First-principles data

AgSc23Se24S24 [#1] | r²SCAN | ρ: 4.05 g/cc | ΔE vs. competing phases: 90 meV per atom | energy of cohesion: 4.77 eV atom⁻¹
anti-CdI2-type dititanium oxide (01-12) surface | r²SCAN | vacuum work function: 3.59 eV
MgV2O4(OH)2 [#62] | r²SCAN (remark: the magnetic order is undecided) | magnetic moment: 0.00 μB/atom
KB4CN3 [#63] | r²SCAN | bulk modulus B0: 94 GPa